DFT results

crystal; case; functional; remark; result
Ge(100)-(2×1), with one H on each dimer atom; reaction Ge-H* + ZrCl4 → Ge-ZrCl3* + HCl (ligand exchange on a hydrogen-ended surface), 1.28 nm² cell; ωB97M-V//r2SCAN+rVV10; not checked against measurements; "adsorption energy before reaction (negative if bound) -0.69 eV; reaction energy (from the separated reactants to the separated products) 1.08 eV; reaction energy (from the separated reactants to the adsorbed products, before desorption) 0.67 eV; desorption energy of the gaseous product 0.41 eV"
β-Si3N4(0001) terminated with 6.0 NH2 and 6.0 NH groups per nm²; reaction N-H* + SiMe4 → N-SiMe3* + CH4 (first ligand exchange), periodic cell with a 1.50 nm² cross section; r2SCAN+rVV10; not checked against measurements; "adsorption energy before reaction (negative if bound) -0.43 eV; reaction energy (from the separated reactants to the separated products) -0.97 eV; reaction energy (from the separated reactants to the adsorbed products, before desorption) -1.11 eV; desorption energy of the gaseous product 0.14 eV"
ZnO(10-10) (wurtzite, P6_3mc, clean surface); etch step Cl2(g) → Cl (on 1 O and 1 Zn) + Cl (on 2 Zn), with the surface's Zn-O formed, and Zn-O parted (Cl2 breaking its Cl-Cl bond), periodic slab with a lateral area of 1.34 nm²; HSE06-D3(BJ)//r2SCAN+rVV10; not checked against measurements; "adsorption energy before reaction (negative if bound) -0.70 eV; reaction energy (from the separated reactants to the product) -1.34 eV"
(101) surface of α-cristobalite SiO2 with 4.9 Q³ silanols per nm²; "reaction O-Ti(OMe)3* + H2O → O-Ti(OH)(OMe)2* + MeOH (co-reactant's ligand exchange; following O-H* + Ti(OMe)4 → O-Ti(OMe)3* + MeOH; the grafted Ti is bonded to one O and one OH of the surface), periodic cell with a 1.63 nm² cross section"; r2SCAN+rVV10; not checked against measurements; "adsorption energy before reaction (negative if bound) -0.80 eV; reaction energy (from the separated reactants to the separated products) 0.17 eV; reaction energy (from the separated reactants to the separated products, at the best site found) 0.09 eV; reaction energy (from the separated reactants to the adsorbed products, before desorption) -0.68 eV; desorption energy of the gaseous product 0.85 eV"
hydroxylated rutile SnO2(110) with terminal OH at 4.7 nm⁻² and bridging OH at 4.7 nm⁻²; "reaction O-ZnEt* + H2O → O-Zn(OH)* + C2H6 (co-reactant's ligand exchange; following O-H* + ZnEt2 → O-ZnEt* + C2H6; the grafted Zn is bonded to one O and one OH of the surface), 1.29 nm² slab cell"; r2SCAN+rVV10; "not checked against measurements; sensitive to the slab's thickness"; "adsorption energy before reaction (negative if bound) -0.92 eV; reaction energy (from the separated reactants to the separated products, at the best site found) -0.53 eV"
(100)-oriented LiF surface; ligand transfer F* + SiCl2(CH3)2 → Cl* + SiFCl(CH3)2, which hands Cl to a top Li atom (originally bonded to 5 F), lateral cell area of 1.18 nm²; r2SCAN+rVV10; not checked against measurements; "adsorption energy before reaction (negative if bound) -0.40 eV; reaction energy (from the separated reactants to the adsorbed products, before desorption) 0.40 eV; reaction energy (from the separated reactants to the separated products, in the surface's lowest form found) -0.18 eV"
GaN (10-10) surface, otherwise clean; "reaction NH3(g) + CH3* → NH2* + CH4(g) (exchange with a surface group; the molecule's H atom bonds to the surface group's C atom, and the rest of the molecule stays on the surface) at a surface Ga atom, neighbouring N site occupied by H, cell area 1.32 nm²"; rev-vdW-DF2//r2SCAN+rVV10; not checked against measurements; "adsorption energy before reaction (negative if bound) -1.52 eV; reaction energy (from the separated reactants to the separated products) -0.41 eV; reaction energy (from the separated reactants to the adsorbed products, before desorption) -0.62 eV; desorption energy of the gaseous product 0.21 eV"
Si(111) with one Cl bonded to every outermost Si atom; etch step F(g) → F (on the site's own Si), with none of the surface's bonds parted (the first reaction of F• near the Si-Si back bond of (*Si)3SiCl), lateral cell area of 1.15 nm²; rev-vdW-DF2//r2SCAN+rVV10; "not checked against measurements; the gas has taken charge in one state, which semilocal DFT tends to put too low"; adsorption energy before reaction (negative if bound) -0.86 eV
otherwise clean InAs(110); "reaction H2(g) + CH3* → H* + CH4(g) (exchange with a surface group; the molecule's H atom bonds to the surface group's C atom, and the rest of the molecule stays on the surface) at a surface In atom, a neighbouring As bears H, 1.57 nm² cell"; r2SCAN+rVV10; not checked against measurements; "adsorption energy before reaction (negative if bound) -0.09 eV; reaction energy (from the separated reactants to the separated products) -0.11 eV; reaction energy (from the separated reactants to the adsorbed products, before desorption) -0.35 eV; desorption energy of the gaseous product 0.23 eV"
bare Rh(111); etch step CCl4(g) → CCl3 (on 2 Rh) + Cl (on 3 Rh), where the CCl3 is held only through its Cl, with no bond from its C to the surface (CCl4 breaking its C-Cl bond), 0.99 nm² cell; r2SCAN+rVV10; "not checked against measurements; r2SCAN+rVV10's magnetism here may be an artefact"; adsorption energy before reaction (negative if bound) -1.29 eV
bare Al(111); reaction W(CO)6 → W(CO)5* + CO* (dissociative adsorption), 1.10 nm² cell; RPBE//r2SCAN+rVV10; not checked against measurements; "adsorption energy before reaction (negative if bound) 0.19 eV; reaction energy (from the separated reactants to the product) 1.44 eV; reaction energy (from the separated reactants to the product, at the best site found) 0.66 eV"
(110)-oriented W surface carrying 50% of a monolayer of O in threefold hollows with 2×1 ordering; reaction NH3 → NH2* + H* (dissociative adsorption), 1.13 nm² slab cell; r2SCAN+rVV10; not checked against measurements; "adsorption energy before reaction (negative if bound) -1.19 eV; reaction energy (from the separated reactants to the product) -1.72 eV"